Relaxed structures from a DFT study of a P vacancy near the interface of Al2O3 on In-terminated InP(001)

They can include metastable forms and reference structures, such as a clean host or a free molecule. Learned potentials proposed many of the starting structures, and made any amorphous part.

A periodic cell (Al58H2In56O98P47, charge -3), relaxed in HSE06:
261
Lattice="11.8136 0 0 0 11.8136 0 0.3338 0.4991 31.6408" pbc="T T T"
In 6.44 5.708 0.036
In 0.512 0.094 0.122
O 7.906 10.798 0.11
In 8.998 3.067 0.182
In 11.497 6.32 0.187
In 2.771 3.305 0.281
In 6.106 11.819 0.462
In 2.953 9.072 1.004
In 8.944 9.209 0.959
P 4.55 4.719 1.588
P 7.453 1.749 1.715
P 10.332 4.634 1.703
P 1.566 1.678 1.841
P 1.392 7.381 1.842
P 7.351 7.449 1.801
P 10.671 10.737 1.909
P 4.578 10.601 2.046
In 0.044 3.171 3.238
In 5.95 3.243 3.197
In 8.999 0.288 3.261
In 3.085 6.041 3.27
In 8.898 6.057 3.3
In 2.998 0.279 3.431
In 5.998 8.959 3.41
In 0.087 9.054 3.366
P 4.571 1.741 4.743
P 1.57 4.595 4.721
P 7.538 10.531 4.704
P 10.412 1.738 4.782
P 7.468 4.586 4.765
P 4.462 7.541 4.809
P 10.415 7.527 4.761
P 1.608 10.468 4.819
In 0.083 0.179 6.221
In 6.025 0.194 6.207
In 8.967 9.044 6.248
In 3.046 3.148 6.265
In 8.978 3.179 6.335
In 0.115 6.077 6.289
In 6.016 6.077 6.254
In 3.024 8.994 6.38
P 1.555 1.637 7.649
P 7.469 1.658 7.711
P 4.539 4.632 7.673
P 7.488 7.579 7.711
P 4.544 10.548 7.696
P 10.435 10.511 7.71
P 10.517 4.584 7.807
P 1.602 7.463 7.837
In 8.933 0.174 9.196
In 3.076 0.261 9.186
In 5.927 3.114 9.193
In 8.994 6.104 9.211
In 11.899 9.013 9.219
In 6.003 9.076 9.197
In 0.304 3.139 9.395
In 3.051 5.858 9.424
P 10.354 1.676 10.631
P 7.41 4.68 10.623
P 4.512 7.632 10.632
P 1.503 10.605 10.625
P 4.32 1.869 10.694
P 10.491 7.511 10.741
P 7.445 10.552 10.671
In 2.149 4.006 11.444
In 5.894 0.345 12
In 2.956 9.074 12.049
In 8.911 3.214 12.074
In 8.934 9.033 12.115
In 11.85 0.287 12.161
In 5.913 6.135 12.158
In 0.229 5.959 12.264
P 1.516 1.985 13.382
P 4.264 4.612 13.372
P 4.425 10.613 13.439
P 7.387 1.792 13.534
P 7.445 7.608 13.647
P 10.311 10.584 13.609
P 10.284 4.675 13.677
P 1.492 7.738 13.683
In 2.948 0.388 14.754
In 5.794 3.259 14.909
In 3.016 6.138 14.949
In 5.923 9.218 14.915
In 8.846 0.329 15.015
In 11.802 3.175 15.058
In 11.732 9.105 15.118
In 8.854 6.084 15.182
P 1.385 10.847 16.333
P 4.585 1.52 16.377
P 4.555 7.635 16.414
P 1.541 4.706 16.51
P 7.24 10.777 16.457
P 10.34 1.688 16.615
P 7.283 4.584 16.61
P 10.449 7.472 16.72
In 2.89 9.17 17.379
In 8.762 9.118 17.517
In 3.004 2.964 17.603
In 6.241 6.469 17.928
In 0.262 0.501 18.117
In 8.746 3.018 18.083
In 0.459 6.153 18.339
In 5.994 0.404 18.355
O 1.469 7.948 18.35
O 7.265 8.098 18.606
O 1.476 2.055 18.769
O 7.714 1.416 19.126
O 4.377 3.299 19.155
H 9.494 4.035 19.272
O 2.65 10.128 19.301
O 8.595 10.211 19.366
O 3.342 5.972 19.679
Al 1.294 8.978 19.739
O 4.314 0.656 19.751
O 0.642 4.616 19.882
Al 7.095 9.283 19.911
O 5.584 10.192 19.851
Al 4.56 4.805 19.986
O 6.025 5.817 19.958
O 11.415 9.359 20.028
O 11.482 11.802 20.054
Al 1.08 2.943 20.214
Al 10.072 10.642 20.304
Al 3.954 10.815 20.298
Al 4.332 2.218 20.717
O 11.697 6.972 20.655
Al 7.917 1.416 20.925
O 11.385 2.469 21.019
O 6.207 2.176 21.127
Al 3.039 6.789 21.142
O 2.241 8.319 21.105
O 2.544 2.929 21.224
O 9.488 0.454 21.324
Al 0.387 5.506 21.366
O 7.126 8.214 21.39
Al 6.153 6.7 21.517
Al 10.94 8.348 21.511
O 4.707 4.007 21.583
O 9.538 9.557 21.622
Al 11.343 0.775 21.739
O 8.49 3.053 21.698
O 3.139 10.648 21.986
Al 10.217 3.248 22.131
Al 6.651 3.667 22.113
O 2.055 5.634 22.131
O 4.494 6.892 22.143
O 7.269 11.963 22.136
O 4.231 1.176 22.335
O 10.872 4.887 22.388
O 1.192 0.897 22.544
O 6.873 5.433 22.55
Al 3.019 4.067 22.575
O 9.823 7.394 22.649
Al 2.127 9.251 22.621
Al 8.428 8.566 22.675
O 0.312 9.051 22.698
Al 5.911 1.077 22.785
Al 8.919 11.511 22.985
Al 2.814 12.139 22.979
O 10.817 11.466 23.189
O 10.922 2.336 23.48
O 6.453 2.672 23.566
Al 10.199 6.013 23.64
O 1.572 3.709 23.768
O 2.851 8.095 23.785
Al 0.962 2.034 23.94
O 4.098 4.737 23.869
O 8.495 9.981 23.856
Al 3.781 6.553 23.959
O 7.569 7.702 24.035
Al 11.736 10.227 23.976
O 8.784 1.094 24.153
Al 7.179 6.011 24.242
O 1.748 10.32 24.247
O 2.744 1.209 24.539
O 8.882 5.194 24.455
O 6.1 0.429 24.575
O 11.666 6.343 24.602
Al 7.281 1.726 24.775
Al 1.136 5.09 24.862
O 5.267 6.84 24.863
Al 10.23 1.647 25.108
Al 2.358 8.958 25.246
Al 8.139 8.957 25.286
O 12.017 1.415 25.411
Al 4.984 4.55 25.383
O 6.726 4.76 25.415
O 2.567 5.942 25.384
O 10.961 9.567 25.413
O 6.323 9.569 25.594
O 9.413 7.592 25.767
Al 8.457 4.13 25.91
Al 11.322 7.757 25.876
O 10.156 3.323 26.005
Al 3.652 1.386 26.053
O 4.565 2.958 26.125
Al 5.373 8.162 26.056
Al 6.047 11.251 26.052
O 7.78 2.489 26.22
O 0.999 4.276 26.448
O 1.206 8.304 26.381
O 3.69 8.742 26.361
O 9.693 0.466 26.497
O 4.539 11.816 26.737
O 8.56 9.727 26.887
Al 10.239 10.52 26.884
Al 0.721 0.97 26.993
O 4.463 5.316 27.006
Al 2.582 5.079 27.136
O 11.065 6.529 27.21
Al 9.301 6.643 27.245
O 6.53 7.45 27.246
O 12.034 11.172 27.247
O 2.362 1.423 27.304
Al 11.383 3.585 27.254
O 8.601 5.056 27.447
O 6.907 12.084 27.408
Al 8.393 1.294 27.593
Al 2.57 8.077 27.745
Al 4.776 3.634 27.885
O 11.513 1.985 28.044
O 1.899 6.418 28.107
Al 7.639 8.868 28.245
Al 5.527 6.319 28.267
O 3.039 3.781 28.351
O 10.796 9.424 28.414
O 4.131 7.535 28.532
Al 5.374 12.163 28.545
O 4.859 2.065 28.619
O 6.121 4.621 28.637
Al 12.062 6.125 28.572
O 6.066 9.67 28.623
O 8.498 2.684 28.735
O 8.82 7.481 28.66
O 11.668 4.419 28.829
O 1.983 9.52 28.848
Al 0.392 10.363 28.778
Al 3.041 1.91 28.941
Al 7.846 4.259 28.924
O 9.208 12.15 29.052
O 3.68 11.929 29.329
Al 10.676 1.213 29.436
Al 5.157 8.537 29.566
Al 9.992 8.409 29.676
O 8.466 9.558 29.727
O 11.456 7.104 29.82
O 6.087 7.071 29.94
O 11.789 11.693 29.917
Al 3.015 10.491 29.971
Al 8.046 11.216 30.002
O 6.446 12.026 30.031
O 1.71 2.118 30.124
Al 0.572 3.477 30.194
O 8.099 4.821 30.628
O 10.893 2.491 30.72
O 4.155 9.352 30.704
H 4.226 3.026 30.833
O 1.303 4.712 31.2
O 10.366 8.464 31.418
O 2.12 10.819 31.432

A periodic cell (Al58H2In56O98P47, charge -3), relaxed in HSE06:
261
Lattice="11.8136 0 0 0 11.8136 0 0.3338 0.4991 31.6408" pbc="T T T"
In 6.422 5.726 0.034
In 0.5 0.114 0.118
O 7.884 10.813 0.109
In 8.978 3.082 0.186
In 11.472 6.347 0.197
In 2.749 3.323 0.28
In 6.085 0.021 0.459
In 2.932 9.085 1.002
In 8.924 9.228 0.962
P 4.504 4.759 1.568
P 7.418 1.774 1.713
P 10.304 4.657 1.705
P 1.54 1.701 1.843
P 7.315 7.479 1.791
P 1.353 7.424 1.859
P 10.641 10.779 1.891
P 4.548 10.623 2.043
In 11.829 3.196 3.241
In 5.883 3.267 3.169
In 8.972 0.316 3.26
In 3.044 6.07 3.271
In 8.86 6.087 3.29
In 2.966 0.297 3.432
In 5.966 8.985 3.411
In 0.057 9.128 3.375
P 4.539 1.753 4.742
P 1.54 4.619 4.723
P 7.377 4.631 4.718
P 10.362 7.596 4.726
P 7.5 10.567 4.703
P 10.379 1.767 4.784
P 4.41 7.586 4.808
P 1.561 10.541 4.858
In 5.987 0.21 6.223
In 5.962 6.122 6.25
In 11.874 6.147 6.233
In 0.068 0.281 6.299
In 3.009 3.146 6.266
In 8.862 3.2 6.256
In 8.931 9.094 6.251
In 2.973 9.033 6.393
P 10.335 4.695 7.636
P 7.454 1.661 7.72
P 4.526 4.62 7.655
P 7.409 7.65 7.697
P 10.418 10.542 7.718
P 4.482 10.598 7.726
P 1.466 1.807 7.77
P 1.572 7.46 7.818
In 8.977 0.236 9.226
In 2.981 0.31 9.183
In 5.943 3.152 9.174
In 8.933 6.175 9.156
In 11.874 9.005 9.193
In 5.907 9.075 9.229
In 0.246 3.693 9.363
In 2.839 5.596 9.386
P 10.478 1.805 10.559
P 7.441 4.677 10.617
P 4.415 7.487 10.563
P 1.509 10.572 10.623
P 4.357 1.853 10.696
P 10.498 7.472 10.711
P 7.443 10.557 10.65
In 2.792 3.811 11.895
In 5.909 0.295 12.041
In 0.246 5.591 12
In 2.946 8.974 12.02
In 11.874 0.31 12.09
In 8.939 3.175 12.055
In 5.978 6.179 12.106
In 8.975 9.034 12.074
P 1.565 1.909 13.448
P 4.425 10.529 13.42
P 7.437 1.736 13.534
P 1.45 7.53 13.53
P 4.541 4.69 13.612
P 7.503 7.61 13.629
P 10.38 10.57 13.562
P 10.315 4.604 13.671
In 2.993 0.293 14.787
In 5.965 9.188 14.909
In 8.911 0.268 15
In 5.957 3.168 15.041
In 3.014 6.157 14.983
In 11.796 9.006 15.01
In 11.829 3.143 15.081
In 8.917 6.068 15.153
P 1.396 10.764 16.314
P 4.615 1.458 16.409
P 4.591 7.622 16.428
P 7.279 10.752 16.445
P 1.574 4.672 16.519
P 10.383 1.632 16.62
P 7.402 4.571 16.662
P 10.493 7.457 16.695
In 2.923 9.14 17.399
In 8.801 9.094 17.508
In 3.032 2.925 17.611
In 6.279 6.439 17.933
In 0.302 0.446 18.118
In 8.825 2.97 18.119
In 0.48 6.13 18.335
In 6.024 0.354 18.381
O 1.494 7.921 18.36
O 7.294 8.08 18.598
O 1.492 2.025 18.77
O 7.735 1.393 19.137
O 4.393 3.289 19.158
H 9.602 3.953 19.314
O 2.657 10.117 19.303
O 8.612 10.199 19.354
O 3.348 5.961 19.68
Al 1.299 8.96 19.739
O 4.32 0.647 19.762
O 5.604 10.196 19.825
O 0.653 4.6 19.879
Al 7.115 9.27 19.897
Al 4.567 4.796 19.989
O 6.033 5.808 19.961
O 11.42 9.344 20.018
O 11.495 11.787 20.059
Al 1.09 2.925 20.211
Al 10.081 10.633 20.302
Al 3.961 10.809 20.3
Al 4.342 2.208 20.724
O 11.707 6.961 20.654
Al 7.925 1.409 20.935
O 11.396 2.457 21.021
O 6.214 2.168 21.129
Al 3.043 6.78 21.141
O 2.248 8.311 21.106
O 2.552 2.92 21.224
O 9.495 0.444 21.324
Al 0.394 5.493 21.363
O 7.129 8.211 21.381
Al 6.157 6.695 21.519
Al 10.945 8.337 21.508
O 4.713 4 21.586
O 9.544 9.545 21.615
Al 11.35 0.765 21.743
O 8.496 3.046 21.701
O 3.149 10.64 21.987
Al 10.225 3.239 22.129
Al 6.655 3.662 22.117
O 2.06 5.625 22.13
O 4.498 6.889 22.141
O 7.274 11.957 22.14
O 4.237 1.17 22.344
O 10.876 4.879 22.385
O 1.198 0.889 22.547
O 6.877 5.428 22.549
Al 3.022 4.059 22.578
O 9.824 7.385 22.644
Al 2.131 9.247 22.619
Al 8.432 8.56 22.67
O 0.315 9.047 22.694
Al 5.916 1.071 22.792
Al 8.924 11.509 22.989
Al 2.819 12.13 22.986
O 10.82 11.461 23.189
O 10.925 2.33 23.48
O 6.458 2.667 23.569
Al 10.201 6.005 23.637
O 1.573 3.705 23.768
O 2.851 8.092 23.784
O 8.499 9.976 23.849
Al 0.966 2.028 23.944
O 4.099 4.737 23.869
Al 3.779 6.55 23.959
O 7.566 7.701 24.027
Al 11.739 10.222 23.975
O 8.787 1.093 24.154
Al 7.182 6.009 24.241
O 1.751 10.319 24.241
O 2.743 1.208 24.543
O 8.881 5.193 24.453
O 6.104 0.426 24.578
O 11.664 6.339 24.602
Al 7.285 1.723 24.779
Al 1.135 5.086 24.861
O 5.263 6.84 24.863
Al 10.23 1.651 25.112
Al 2.357 8.956 25.244
Al 8.134 8.957 25.282
O 12.016 1.417 25.415
Al 4.982 4.557 25.387
O 6.724 4.763 25.415
O 2.564 5.942 25.382
O 10.959 9.567 25.411
O 6.317 9.57 25.587
O 9.407 7.593 25.764
Al 8.455 4.133 25.912
Al 11.318 7.757 25.874
O 10.154 3.329 26.003
Al 3.647 1.394 26.06
O 4.56 2.966 26.127
Al 5.367 8.165 26.053
Al 6.043 11.251 26.057
O 7.779 2.493 26.221
O 0.995 4.279 26.45
O 1.202 8.306 26.376
O 3.686 8.746 26.36
O 9.688 0.471 26.5
O 4.534 11.821 26.738
O 8.553 9.732 26.88
Al 10.234 10.524 26.882
Al 0.716 0.977 27
O 4.457 5.325 27.007
Al 2.575 5.087 27.139
O 11.058 6.539 27.213
Al 9.294 6.651 27.246
O 6.523 7.457 27.244
O 12.03 11.177 27.245
O 2.356 1.435 27.308
Al 11.378 3.593 27.255
O 8.597 5.064 27.447
O 6.901 12.091 27.409
Al 8.386 1.301 27.596
Al 2.561 8.085 27.746
Al 4.769 3.644 27.888
O 11.502 1.993 28.044
O 1.889 6.426 28.107
Al 7.626 8.878 28.241
Al 5.519 6.329 28.269
O 3.034 3.792 28.355
O 10.785 9.436 28.414
O 4.12 7.543 28.532
Al 5.362 12.17 28.544
O 4.85 2.074 28.619
O 6.112 4.631 28.639
Al 12.053 6.137 28.58
O 6.051 9.681 28.611
O 8.488 2.695 28.735
O 8.81 7.492 28.657
O 11.656 4.43 28.828
O 1.973 9.529 28.846
Al 0.382 10.373 28.779
Al 3.033 1.925 28.948
Al 7.838 4.27 28.925
O 9.195 12.162 29.055
O 3.668 11.941 29.329
Al 10.663 1.226 29.438
Al 5.144 8.551 29.562
Al 9.977 8.423 29.676
O 8.449 9.571 29.722
O 11.445 7.12 29.824
O 6.08 7.088 29.934
O 11.777 11.705 29.913
Al 3.002 10.503 29.97
Al 8.03 11.228 30.001
O 6.429 12.035 30.029
O 1.693 2.132 30.122
Al 0.554 3.49 30.196
O 8.084 4.838 30.628
O 10.876 2.505 30.72
O 4.142 9.364 30.702
H 4.201 3.019 30.842
O 1.284 4.728 31.198
O 10.343 8.481 31.418
O 2.102 10.833 31.426

A periodic cell (Al58H2In56O98P47, charge +2, net moment 1 μB), relaxed in HSE06:
261
Lattice="11.8136 0 0 0 11.8136 0 0.3338 0.4991 31.6408" pbc="T T T"
In 0.524 0.126 0.05
In 8.975 3.035 0.12
O 7.866 10.816 0.106
In 2.741 3.3 0.208
In 11.497 6.28 0.155
In 6.064 0.018 0.423
In 8.914 9.21 0.87
In 2.937 9.075 0.971
P 4.518 4.736 1.551
P 7.415 1.758 1.695
P 10.279 4.629 1.684
P 1.545 1.697 1.819
P 1.358 7.403 1.836
P 7.313 7.472 1.769
P 10.635 10.762 1.843
P 4.547 10.619 2.039
In 11.811 3.181 3.145
In 5.899 3.258 3.114
In 8.964 0.289 3.175
In 3.076 6.076 3.184
In 8.855 6.085 3.224
In 5.981 8.98 3.35
In 0.038 9.097 3.278
In 2.981 0.319 3.363
P 1.54 4.621 4.643
P 4.542 1.773 4.732
P 10.367 1.765 4.734
P 7.381 4.637 4.719
P 10.358 7.58 4.706
P 7.499 10.567 4.68
P 4.422 7.578 4.78
P 1.547 10.544 4.772
In 6.002 0.226 6.146
In 11.828 0.22 6.142
In 2.993 3.2 6.146
In 0.089 6.118 6.097
In 8.865 3.192 6.182
In 5.968 6.136 6.192
In 3.012 9.107 6.242
In 8.927 9.09 6.177
P 1.561 1.683 7.637
P 10.389 4.713 7.641
P 7.435 1.703 7.686
P 4.485 4.621 7.671
P 1.48 7.601 7.686
P 7.437 7.629 7.672
P 4.507 10.595 7.673
P 10.387 10.569 7.674
In 11.631 2.946 8.895
In 3.214 6.327 8.964
In 8.898 0.214 9.143
In 8.908 6.16 9.146
In 5.98 9.127 9.137
In 3.021 0.229 9.156
In 5.976 3.179 9.163
In 11.857 9.123 9.163
P 4.45 1.755 10.622
P 7.44 4.695 10.608
P 10.398 7.62 10.636
P 1.503 10.607 10.621
P 7.426 10.589 10.639
P 10.371 1.708 10.659
P 4.505 7.638 10.653
In 5.971 0.296 12.106
In 2.992 3.235 12.102
In 8.904 3.246 12.093
In 6.008 6.163 12.125
In 2.955 9.105 12.054
In 8.89 9.116 12.123
In 11.867 0.247 12.151
In 11.69 6.337 12.385
P 4.488 4.694 13.543
P 4.453 10.571 13.455
P 1.467 1.839 13.571
P 7.449 1.793 13.559
P 7.463 7.625 13.615
P 10.334 10.611 13.579
P 10.362 4.646 13.665
P 1.546 7.698 13.656
In 3.027 0.283 14.887
In 3.055 6.151 15.045
In 5.978 9.213 14.973
In 8.894 0.319 15.075
In 5.936 3.203 15.078
In 11.691 9.097 15.135
In 11.809 3.203 15.228
In 8.944 6.194 15.2
P 1.387 10.799 16.34
P 4.682 1.432 16.417
P 4.591 7.641 16.449
P 1.691 4.63 16.544
P 7.278 10.783 16.47
P 7.431 4.612 16.61
P 10.377 1.662 16.672
P 10.516 7.502 16.713
In 2.937 9.19 17.444
In 8.819 9.119 17.531
In 3.075 2.804 17.668
In 6.317 6.447 17.952
In 0.3 0.432 18.206
In 8.801 2.993 18.191
O 1.493 7.957 18.336
In 6.056 0.305 18.498
In 1.23 5.969 18.631
O 7.277 8.12 18.573
O 1.482 2.027 18.796
O 7.753 1.394 19.153
O 4.377 3.335 19.166
H 9.517 4.071 19.319
O 2.626 10.16 19.3
O 8.595 10.228 19.35
O 4.3 0.682 19.742
O 3.185 5.958 19.723
Al 1.268 8.954 19.769
O 5.607 10.252 19.79
O 5.915 5.882 19.932
Al 7.115 9.284 19.913
O 0.674 4.537 20.01
Al 4.497 4.822 20.032
O 11.383 9.322 19.986
O 11.492 11.773 20.1
Al 1.093 2.854 20.303
Al 10.066 10.631 20.334
Al 3.934 10.845 20.32
O 11.88 6.983 20.73
Al 4.358 2.223 20.769
Al 7.924 1.405 20.975
O 11.357 2.433 21.024
O 6.217 2.185 21.121
O 2.304 8.366 21.096
O 9.481 0.424 21.347
O 2.573 2.889 21.262
Al 3.001 6.808 21.253
O 7.114 8.215 21.369
Al 0.392 5.48 21.473
Al 6.148 6.705 21.536
Al 10.959 8.322 21.516
O 4.694 4.011 21.596
O 9.536 9.517 21.603
O 8.493 3.039 21.711
Al 11.317 0.774 21.827
O 3.155 10.659 21.986
Al 6.673 3.651 22.141
O 4.494 6.857 22.144
O 7.254 11.947 22.145
Al 10.213 3.233 22.158
O 2.07 5.612 22.207
O 4.248 1.157 22.347
O 10.853 4.867 22.425
O 6.875 5.422 22.531
O 1.196 0.885 22.557
Al 3.022 4.035 22.634
O 9.834 7.366 22.622
Al 2.14 9.269 22.635
Al 8.438 8.546 22.673
O 0.326 9.077 22.67
Al 5.912 1.046 22.84
Al 8.903 11.501 23.024
Al 2.819 12.132 23
O 10.799 11.445 23.223
O 10.924 2.271 23.462
O 6.451 2.652 23.583
Al 10.177 6.017 23.673
O 1.557 3.692 23.784
O 2.85 8.074 23.774
O 4.107 4.707 23.903
O 8.496 9.96 23.851
Al 0.976 2.01 23.972
Al 3.768 6.522 24.019
O 7.57 7.685 24.012
Al 11.744 10.214 23.988
O 8.764 1.093 24.172
Al 7.15 6.004 24.249
O 1.765 10.313 24.242
O 8.861 5.18 24.454
O 6.094 0.416 24.603
O 2.744 1.209 24.55
O 11.666 6.34 24.599
Al 7.267 1.721 24.821
Al 1.126 5.083 24.879
O 5.284 6.834 24.855
Al 10.224 1.625 25.122
Al 2.367 8.942 25.246
Al 8.137 8.94 25.286
O 12.011 1.408 25.429
Al 4.994 4.491 25.405
O 6.722 4.737 25.416
O 2.562 5.934 25.393
O 10.963 9.551 25.416
O 6.331 9.556 25.594
O 9.409 7.573 25.747
Al 8.455 4.122 25.907
Al 11.326 7.753 25.876
O 10.153 3.31 25.989
Al 3.647 1.362 26.073
Al 5.38 8.152 26.053
Al 6.046 11.227 26.076
O 4.572 2.92 26.154
O 7.772 2.489 26.261
O 1.211 8.296 26.38
O 3.698 8.724 26.355
O 9.686 0.459 26.512
O 0.996 4.27 26.463
O 4.535 11.795 26.762
O 8.562 9.707 26.894
Al 10.233 10.507 26.888
Al 0.711 0.962 27.01
O 4.462 5.292 27.008
Al 2.582 5.066 27.15
Al 11.369 3.58 27.249
O 11.059 6.528 27.201
Al 9.295 6.635 27.234
O 6.533 7.441 27.25
O 12.023 11.163 27.247
O 2.353 1.415 27.317
O 8.607 5.043 27.444
O 6.899 12.079 27.424
Al 8.385 1.285 27.608
Al 2.57 8.067 27.741
Al 4.774 3.624 27.909
O 11.513 1.989 28.063
O 1.902 6.409 28.112
Al 5.524 6.309 28.258
Al 7.646 8.846 28.254
O 3.034 3.773 28.378
O 10.789 9.415 28.425
O 4.132 7.53 28.531
Al 5.353 12.161 28.54
O 6.124 4.613 28.647
Al 12.061 6.123 28.552
O 6.088 9.67 28.644
O 4.852 2.063 28.654
O 8.823 7.462 28.661
O 8.539 2.676 28.777
O 11.644 4.423 28.828
O 1.977 9.51 28.848
Al 0.387 10.352 28.771
Al 3.036 1.902 28.941
Al 7.851 4.25 28.908
O 9.182 12.124 29.056
O 3.659 11.933 29.342
Al 10.637 1.209 29.422
Al 5.154 8.536 29.559
Al 9.999 8.383 29.673
O 11.469 7.101 29.811
O 8.469 9.529 29.77
O 6.083 7.07 29.937
O 11.777 11.7 29.903
Al 3.003 10.484 29.956
Al 8.008 11.19 29.983
O 6.415 12.018 30.029
O 1.725 2.142 30.163
Al 0.547 3.48 30.17
O 8.091 4.821 30.627
O 10.891 2.474 30.732
O 4.149 9.353 30.704
H 4.289 3.025 30.875
O 1.258 4.715 31.213
O 10.353 8.406 31.434
O 2.106 10.822 31.427
In 6.772 6.2 31.636
